Computed values

Within r²SCAN+rVV10, monoclinic AgAsS₂ is found to have a G of 15 GPa and a Young's modulus E of 39 GPa.